First-principles data

| Crystal | Symmetry | Method | Calculated energy band gap [eV] |
|---|---|---|---|
| CsInMo2O8 | P-3m1 | hybrid DFT (HSE06) | 5.87 |